According to PW91, Ta_i⁰ in LaYTa2O8 in P2, monoclinic (24-atom cell, from the pure elements) (remark: doubtful: it includes the strain energy of another functional's geometry) has an E_form of 5.00 eV. According to PBE+D3, Ge_Sn⁰ (site 2 of 2) in ordered Sn0.75Ge0.25O2 in Immm, orthorhombic (24-atom cell, from the pure elements) (remark: doubtful: it includes the strain energy of another functional's geometry) has an E_form of 0.30 eV. According to PBEsol, H_i⁰ in Tl2WCl6 in Fm-3m, cubic (36-atom cell, from the pure elements) (remark: doubtful: it includes the strain energy of another functional's geometry) has an E_form of 2.84 eV. At the PBE level, a neutral Al vacancy (site 2 of 3) in Ga2Al3Sb5 in Cm (30-atom cell, from the pure elements) (remark: doubtful) shows an E_form of 2.30 eV. At the PET-OMat-S (machine-learned potential) level, V_Sb⁰ (site 3 of 3) in ordered Ga0.5Al0.5As0.25Sb0.75 in R3m, rhombohedral (32-atom cell, from the pure elements) shows an E_form of 2.91 eV. At the PBEsol level, V_Te⁰ (next to 3 Sc) in a sheet of ScSbSeTe2 (35-atom cell, from the pure elements) shows an E_form of 2.62 eV. At the optB88-vdW level, Se_S⁰ (site 3 of 4) in Hf3S4Se2 in P3m1, trigonal (36-atom cell, from the pure elements) (remark: doubtful: it includes the strain energy of another functional's geometry) shows an E_form of 0.71 eV. According to MACE-MPA-0+D3(BJ) (machine-learned potential), Cd_Ti⁰ (site 1 of 2) in ordered Mg0.5Cd0.5TiO3 in R3, rhombohedral (40-atom cell, from the pure elements) has an E_form of 8.96 eV. According to MACE-MPA-0 (machine-learned potential), V_O⁰ (site 1 of 4) in YNbO4 in P2_1, monoclinic (24-atom cell, from the pure elements) has an E_form of 4.64 eV. At the r²SCAN level, V_Sr⁰ in SrCuSb in P6_3/mmc, hexagonal (24-atom cell, from the pure elements) shows an E_form of 3.64 eV. At the PBEsol level, a neutral H vacancy in V2H in I41/amd (24-atom cell, V-rich) shows an E_form of 0.18 eV. According to PET-OMat-S (machine-learned potential), neutral antisite vanadium on the Mo sublattice in VMoB4 in Pmmm, orthorhombic (24-atom cell, from the pure elements) has an E_form of -1.32 eV. At the PBEsol+D3(BJ) level, V_Al⁰ (site 1 of 2) in dhcp Al (48-atom cell, from the pure elements) (remark: doubtful: it includes the strain energy of another functional's geometry) shows an E_form of 0.93 eV. At the PBEsol level, a neutral Ge interstitial in beta-Ge3N4 in P63/m (28-atom cell, Ge-rich) (remark: doubtful: it includes the strain energy of another functional's geometry) shows an E_form of 4.20 eV. At the PBE level, V_N⁰ (site 4 of 8) in ordered Ge1.5Si1.5N4 in Pm, monoclinic (28-atom cell, from the pure elements) shows an E_form of 2.27 eV. According to LAK, a neutral O vacancy (site 2 of 4) in Hf2SnSiO8 in Cmm2 (24-atom cell, from the pure elements) (remark: doubtful: it includes the strain energy of another functional's geometry) has an E_form of 5.41 eV. At the PBE level, V_La⁰ (site 4 of 5) in La5YO9 in P3m1, trigonal (45-atom cell, from the pure elements) shows an E_form of 11.92 eV. According to r²SCAN, Mg_Cu⁰ in MgCu2 Laves phase (24-atom cell, Cu-rich) has an E_form of 0.89 eV. At the PBEsol level, a neutral H interstitial in SnSi3O8 in Cmmm (24-atom cell, from the pure elements) shows an E_form of 2.82 eV. At the r²SCAN level, V_Al⁰ (site 3 of 4) in IrAl in P3m1, trigonal (under -3% of biaxial strain in the (0001) plane, 32-atom cell, Ir-rich) shows an E_form of 0.60 eV. At the PBEsol level, V_Ca⁰ in C15 CaPt2 in Fd-3m, cubic (24-atom cell, Ca-rich) (remark: doubtful: it includes the strain energy of another functional's geometry) shows an E_form of 2.93 eV. According to PBEsol+D3, a neutral Si interstitial in Zn2GeSiN4 in Pc (32-atom cell, from the pure elements) (remark: doubtful: it includes the strain energy of another functional's geometry) has an E_form of 5.70 eV. According to r²SCAN, C_i⁰ in TiWAl6 in C2/m, monoclinic (24-atom cell, from the pure elements) has an E_form of 1.37 eV. At the PBEsol level, V_Hg⁰ (site 1 of 2) in ordered Hg0.4Zn0.6S in Cm, monoclinic (30-atom cell, from the pure elements) shows an E_form of 1.95 eV. At the r²SCAN level, V_S⁰ (site 1 of 3) in TiMoS3Te in P3m1, trigonal (24-atom cell, from the pure elements) (remark: doubtful: it includes the strain energy of another functional's geometry) shows an E_form of 1.32 eV. At the SevenNet-l3i5 (machine-learned potential) level, H_i⁰ in ordered Hf0.4Zr0.4Ti0.2N in R3m, rhombohedral (40-atom cell, from the pure elements) shows an E_form of 1.24 eV. At the LDA level, V_Sb⁰ in SnBiSbTe4 in R3m, rhombohedral (28-atom cell, from the pure elements) shows an E_form of 1.33 eV. According to PBEsol, V_Sn⁰ in Ag6ZnSn in Pmm2, orthorhombic (32-atom cell, from the pure elements) has an E_form of 1.18 eV. At the MS2 level, V_W⁰ (site 2 of 3) in ordered W0.75Mo0.25Te2 in Pmm2, orthorhombic (24-atom cell, from the pure elements) (remark: doubtful: it includes the strain energy of another functional's geometry) shows an E_form of 2.70 eV. According to PBE, a neutral N interstitial in beta-MoB2 in R-3m (24-atom cell, Mo-rich) has an E_form of 3.25 eV. According to PBE, V_Ge⁰ (site 6 of 7) in ordered Ge0.875Si0.125 in P3m1, trigonal (32-atom cell, Ge-rich) (remark: doubtful) has an E_form of 2.12 eV. At the PBE level, V_O⁰ (site 3 of 4) in ordered Mg0.5Zn0.5WO4 in P2, monoclinic (24-atom cell, from the pure elements) shows an E_form of 5.87 eV.